First-principles data

Within PBEsol, Sr(OH)2 [Pnma] is found to have a cell volume per atom of 11.3 Å3/atom.
CaV2O6 [C2/m] was studied in LAK, where its cell volume per atom equals 14.1 Å3/atom.